With PET-OMat-S (machine-learned potential), we obtain for AuIn3As2Te2 (P-4m2) (at 8 GPa) (remark: without LO-TO splitting) a highest optical phonon frequency at Γ of 242 cm^-1.
Calculations on Hf₃RuCN₃ (#221) with r2SCAN (remark: without LO-TO splitting) yield a highest optical phonon frequency at Γ of 611 cm^-1.
Calculations on Ag₂ScF₅ (#71) with r2SCAN (remark: without LO-TO splitting) yield a highest optical phonon frequency at Γ of 523 cm^-1.
Calculations on InGa₂N₂As (#156) (under biaxial strain of +1.2% in the (101̄0) plane) with r2SCAN (remark: without LO-TO splitting) yield a highest optical phonon frequency at Γ of 626 cm^-1.